* hydroxylated (-111) face of monoclinic-phase HfO2 bearing 2.3 terminal and 2.3 bridging OH groups per square nanometer, C atom (bonded to 2 H, N and C; one of 2 alike) of intact adsorbed HNEt2, coverage 0.76 × 10¹⁴ cm⁻²: HSE06 ΔSCF on r2SCAN+rVV10 geometries (remark: not checked against measurements) core-level C 1s binding-energy shift (relative to C bonded to 2 H, N and C in gaseous HNEt2) -0.50 eV
* nitrided SiO2 film on the polar 4H-SiC surfaces, C atom (bonded to 1 O at 1.42 Å and 3 Si at 1.89 to 1.95 Å; 3.2 Å from the defect's centre; 0.8 Å into the 4H-SiC from the interface at the C face (000-1) of 4H-SiC) at interstitial H (charge +1; 0.2 Å into the amorphous SiO2 from the interface at the C face (000-1) of 4H-SiC) in a stack: HSE06 ΔSCF (remark: atoms' shifts narrowly missed their lab check; one small model of the interface) C 1s core-level shift (CLS) referenced to the same atom in the defect-free cell 0.58 eV
* (101) surface of α-cristobalite SiO2 with NH2 at a coverage of 4.9 nm⁻², C atom (in C4H10AlO; bonded to 3 H and Al) of the adsorbed product of the step N-H* + AlMe2(OiPr) → N-AlMe(OiPr)* + CH4, coverage 0.61 × 10¹⁴ cm⁻²: r2SCAN ΔSCF on r2SCAN+rVV10 geometries (remark: not checked against measurements; one of several forms of this termination; the surface is metastable, as it has a lower form; the product may have lower forms) C 1s binding energy shift relative to C bonded to 3 H and Al in gas-phase AlMe2(OiPr) -1.73 eV, initial-state part of the C 1s shift (relative to C bonded to 3 H and Al in gaseous AlMe2(OiPr)) -1.08 eV, final-state (screening) part of the C 1s shift relative to C bonded to 3 H and Al in gaseous AlMe2(OiPr) -0.65 eV
* p(2×2) asymmetric-dimer reconstruction of clean Si(100), C atom (bonded to 2 H, N and C; C-N 1.46 Å, C-C 1.53 Å; one of 2 alike) of intact adsorbed Zr(NEtMe)4, coverage 0.42 × 10¹⁴ cm⁻²: r2SCAN ΔSCF on r2SCAN+rVV10 geometries (remark: not checked against measurements; partly dissociated, with a bond stretched by over 18%) ΔEB(C 1s) relative to gas-phase tetrakis(ethylmethylamino)zirconium (C bonded to 2 H, N and C) -0.16 eV, initial-state part of the C 1s shift (relative to C bonded to 2 H, N and C in gaseous Zr(NEtMe)4) 1.23 eV, final-state (screening) part of the C 1s shift (relative to C bonded to 2 H, N and C in gaseous Zr(NEtMe)4) -1.39 eV
* clean α-Al2O3(1-102), C atom (bonded to H and 2 C; one of 3 alike) of intact adsorbed pyridine, coverage 0.82 × 10¹⁴ cm⁻²: HSE06 ΔSCF on r2SCAN+rVV10 geometries (remark: not checked against measurements) core-level C 1s binding-energy shift relative to C bonded to H and 2 C in gaseous pyridine, a mean over 3 such atoms 0.36 eV
* anatase TiO2(001) hydroxylated to 4.7 terminal OH groups/nm², C atom (bonded to H and 2 C) of intact adsorbed acetylacetone (enol), coverage 0.78 × 10¹⁴ cm⁻²: PBEsol ΔSCF on r2SCAN+rVV10 geometries (remark: not checked against measurements; the real surface's full reconstruction is left out) C 1s XPS chemical shift vs. C bonded to H and 2 C in the free acetylacetone (Hacac) molecule 0.11 eV
* La2O3(0001) (hexagonal, hydroxylated, 10.0 OH/nm²), C atom (in C4H10AlO; bonded to H, O and 2 C) of the adsorbed product of the step O-H* + AlMe2(OiPr) → O-AlMe(OiPr)* + CH4, coverage 0.83 × 10¹⁴ cm⁻²: HSE06 ΔSCF on r2SCAN+rVV10 geometries (remark: not checked against measurements; one of several forms of this termination; the surface is metastable, as it has a lower form; the product may have lower forms; a little less sure, as it converged slowly) C 1s CLS (zero at C attached to H, O and 2 C in gas-phase Me2AlOiPr) -1.51 eV
* Mo(110) (clean surface), C atom (bonded to 3 H and N; one of 3 alike) of intact adsorbed AlH3(NMe3), coverage 0.89 × 10¹⁴ cm⁻²: PBEsol ΔSCF on r2SCAN+rVV10 geometries (remark: not checked against measurements; at best metastable, as a reacted form is lower; the hole is probably overscreened in this small cell; a charge-transfer final state, so the main line may lie higher) core-level C 1s binding-energy shift (relative to C bonded to 3 H and N in gaseous AlH3(NMe3), after adding the adsorbate-free surface's work function) 0.02 eV
* Ir(111) (clean surface), C atom (bonded to 3 H and Al) of intact adsorbed AlMe2(OiPr), coverage 0.98 × 10¹⁴ cm⁻²: r2SCAN ΔSCF on r2SCAN+rVV10 geometries (remark: not checked against measurements; partly dissociated, with a bond stretched by over 18%) core-level C 1s binding-energy shift (relative to C bonded to 3 H and Al in gaseous AlMe2(OiPr), 1.95 Å from its heavy neighbour, after adding the adsorbate-free surface's work function) -0.99 eV, initial-state part of the C 1s shift (relative to C bonded to 3 H and Al in gaseous AlMe2(OiPr), 1.95 Å from its heavy neighbour, after adding the adsorbate-free surface's work function) 0.92 eV, final-state (screening) part of the C 1s shift (relative to C bonded to 3 H and Al in gaseous AlMe2(OiPr), 1.95 Å from its heavy neighbour, after adding the adsorbate-free surface's work function) -1.91 eV
* Ru(0001), with a quarter layer of O in hcp hollows (2×2), C atom (bonded to 2 H and 2 C; one of 2 alike) of intact adsorbed (benzene)(1,3-cyclohexadiene)ruthenium, coverage 0.99 per nm²: PBEsol ΔSCF on r2SCAN+rVV10 geometries (remark: not checked against measurements; partly dissociated, with a bond stretched by over 18%; at best metastable, as a reacted form is lower) core-level C 1s binding-energy shift (relative to C bonded to 2 H and 2 C in gaseous Ru(C6H6)(chd), after adding the adsorbate-free surface's work function) 0.07 eV
* hydroxylated SnO2(110) surface of rutile carrying 4.7 terminal plus 4.7 bridging OH per nm², C atom (in CH3Ga; bonded to 3 H and Ga) of the adsorbed product of the step O-H* + O-GaMe2* → (O)2GaMe* + CH4 (earlier: GaMe3 binds at O-H and loses Me as CH4), coverage 0.78 × 10¹⁴ cm⁻²: PBEsol ΔSCF on r2SCAN+rVV10 geometries (remark: not checked against measurements; the product may have lower forms) C 1s core-electron binding energy shift (ΔCEBE) from C attached to 3 H and one Ga in gaseous Me3Ga -0.55 eV
* clean c-TaN(100) with a distorted structure, C atom (bonded to O and 2 C, and to Ta of the surface) of intact adsorbed acetone, coverage 0.65 × 10¹⁴ cm⁻²: r2SCAN ΔSCF on r2SCAN+rVV10 geometries (remark: not checked against measurements; the thin slab distorts; the surface is metastable, as it has a lower form; the slab is probably too thin, so it may be 0.4 eV off) core-level C 1s binding-energy shift (relative to C bonded to O and 2 C in gaseous acetone, after adding the adsorbate-free surface's work function) -5.41 eV, initial-state part of the C 1s shift (relative to C bonded to O and 2 C in gaseous acetone, after adding the adsorbate-free surface's work function) -1.92 eV, final-state (screening) part of the C 1s shift (relative to C bonded to O and 2 C in gaseous acetone, after adding the adsorbate-free surface's work function) -3.49 eV
* hydroxylated m-ZrO2(-111) slab with 4.5 bridge-bonded OH per nm² of surface, C atom (bonded to 3 H and C; one of 2 alike) of intact adsorbed acetone, coverage 0.75 × 10¹⁴ cm⁻²: HSE06 ΔSCF on r2SCAN+rVV10 geometries (remark: not checked against measurements; a bond of the surface opens) shift in C 1s core-electron binding energy from that of C bonded to 3 H and C in gas-phase acetone -1.55 eV
* β-Si3N4(0001) slab terminated by 6.0 NH2 and 6.0 NH per square nanometer of surface, C atom (in a molecule with no bond to the surface; bonded to 3 H and N; one of 8 alike) of intact adsorbed Sn(NMe2)4, coverage 0.67 × 10¹⁴ cm⁻²: HSE06 ΔSCF on r2SCAN+rVV10 geometries (remark: not checked against measurements) ΔBE(C 1s) relative to C bound to 3 H and N in TDMASn vapor -0.49 eV
* amorphous Ta2O5 bearing 4.7 OH groups per square nanometer, C atom (bonded to 2 H, O and C) of intact adsorbed EtOH, coverage 0.79 × 10¹⁴ cm⁻²: HSE06 ΔSCF on r2SCAN+rVV10 geometries (remark: not checked against measurements; one small patch, and a learned potential made the glass; the surface is metastable, as it has a lower form) ΔBE C 1s vs. C bonded to 2 H, O and C in EtOH(g) -0.91 eV
* W(110) (clean surface), C atom (bonded to 3 C and Ru) of intact adsorbed Ru(EtCp)2, coverage 0.88 × 10¹⁴ cm⁻²: r2SCAN ΔSCF on r2SCAN+rVV10 geometries (remark: not checked against measurements; partly dissociated, with a bond stretched by over 18%) core-level C 1s binding-energy shift (relative to C bonded to 3 C and Ru in gaseous Ru(EtCp)2, after adding the adsorbate-free surface's work function) -0.33 eV, initial-state part of the C 1s shift (relative to C bonded to 3 C and Ru in gaseous Ru(EtCp)2, after adding the adsorbate-free surface's work function) 1.77 eV, final-state (screening) part of the C 1s shift (relative to C bonded to 3 C and Ru in gaseous Ru(EtCp)2, after adding the adsorbate-free surface's work function) -2.10 eV
* bare MgO(100), C atom (bonded to 2 H, C and Al; one of 3 alike) of intact adsorbed AlEt3, coverage 0.71 per nm²: HSE06 ΔSCF on r2SCAN+rVV10 geometries (remark: not checked against measurements) C 1s binding energy minus that of C with bonds to 2 H, C and Al in triethylaluminium vapour -1.70 eV
* pristine GaAs(110), C atom (bonded to 3 F and C; C-F 1.34 to 1.35 Å, C-C 1.53 Å) of intact adsorbed hexafluoroacetylacetone (enol), coverage 0.74 × 10¹⁴ cm⁻²: PBEsol ΔSCF on r2SCAN+rVV10 geometries (remark: not checked against measurements) C 1s CLS (reference: C in gas-phase Hhfac, bonded to 3 F and C, heavy-neighbour distances 1.32, 1.34, 1.35, 1.54 Å) -2.18 eV
* TiN(111), with a full layer of NH in the places of the next N, C atom (in C8H24N4Ta; bonded to 3 H and N; one of 8 alike) of the adsorbed product of the step N-H* + Ta(NMe2)5 → N-Ta(NMe2)4* + HNMe2, coverage 1.08 per nm²: RPBE ΔSCF on r2SCAN+rVV10 geometries (remark: not checked against measurements; an idealized termination; the product may have lower forms; the hole is probably overscreened in this small cell) C 1s binding energy plus the adsorbate-free surface's work function, minus the 1s binding energy of C bonded to 3 H and N in gas-phase Ta(NMe2)5 -2.04 eV
* bare NiSi(010), in the setting Pnma, whose b is the shortest axis, C atom (bonded to H, 2 C and Zr; one of 5 alike) of intact adsorbed ZrCp(NMe2)3, coverage 0.44 per nm²: r2SCAN ΔSCF on r2SCAN+rVV10 geometries (remark: not checked against measurements; the thin slab distorts; the surface is metastable, as it has a lower form; partly dissociated, with a bond stretched by over 18%; a charge-transfer final state, so the main line may lie higher) core-level C 1s binding-energy shift (relative to C bonded to H, 2 C and Zr in gaseous ZrCp(NMe2)3, after adding the adsorbate-free surface's work function) -0.26 eV, final-state (screening) part of the C 1s shift (relative to C bonded to H, 2 C and Zr in gaseous ZrCp(NMe2)3, after adding the adsorbate-free surface's work function) -1.73 eV
* dimerized (100) surface of Si0.5Ge0.5 with (2×1) periodicity and one chlorine atom adsorbed on each dimer atom, C atom (in C4H10AlO; bonded to 3 H and Al) of reacted AlMe2(OiPr) (split into C4H10AlClO (with Cl from the slab, with no bond to the surface) and CH3 (on Ge)), coverage 0.82 × 10¹⁴ cm⁻²: r2SCAN ΔSCF on r2SCAN+rVV10 geometries (remark: not checked against measurements; one random arrangement of the alloy; other products may be lower) C 1s binding energy shift relative to C bonded to 3 H and Al in gas-phase AlMe2(OiPr) -0.48 eV, initial-state part of the C 1s shift (relative to C bonded to 3 H and Al in gaseous AlMe2(OiPr)) 0.62 eV, final-state (screening) part of the C 1s shift relative to C bonded to 3 H and Al in gaseous AlMe2(OiPr) -1.10 eV
* hydroxylated bixbyite In2O3(111) surface with 3.4 bridging OH groups per nm², C atom (in C9H24HfN3; bonded to 3 H and N; C-N 1.46 Å; one of 2 alike) of the adsorbed product of the step O-H* + Hf(NEtMe)4 → O-Hf(NEtMe)3* + HNEtMe, coverage 0.56 × 10¹⁴ cm⁻²: HSE06 ΔSCF on r2SCAN+rVV10 geometries (remark: not checked against measurements; the product may have lower forms) carbon 1s core-electron binding-energy shift relative to C bonded to 3 H and N in gaseous Hf(NEtMe)4, averaged over 4 such atoms -1.08 eV
* Cu(111) (clean surface), C atom (bonded to 3 H and C) of intact adsorbed AlH3(NEtMe2), coverage 1.14 × 10¹⁴ cm⁻²: RPBE ΔSCF on r2SCAN+rVV10 geometries (remark: not checked against measurements; at best metastable, as a reacted form is lower; the hole is probably overscreened in this small cell; a charge-transfer final state, so the main line may lie higher) core-level C 1s binding-energy shift (relative to C bonded to 3 H and C in gaseous AlH3(NEtMe2), after adding the adsorbate-free surface's work function) -0.32 eV
* 4H-carborundum, pair made of a substitutional Mg impurity at the Si site and a C monovacancy, 4H polytype, charge 0, on the C site with 4 Si at 1.88 to 1.90 Å and the Si site with 4 C at 1.88 to 1.89 Å, atom: C with 3 Si at 1.81 to 1.83 Å and 1 Mg at 2.08 Å, 2.1 Å from the defect: PBEsol ΔSCF on r2SCAN geometries (remark: such values missed their lab check) C 1s XPS chemical shift vs. the equivalent site in the defect-free crystal -1.15 eV, C 1s core-level binding energy shift relative to the average over C sites in the perfect crystal -1.17 eV